DFT results

r2SCAN+rVV10 predicts that polar o-ZrO2 with 12.5% of the cations replaced by Sc and 3.12% of the O sites left vacant as compensation ((001) film at 0% biaxial strain, one quasi-random Zr28Sc4O62 cell, uniform polarization reversal with oxygen crossing the cation planes, through Pbcm) has a mean distance moved by the anions relative to the cations of 0.808 Å and a path-averaged effective charge of an anion of -2.00 e.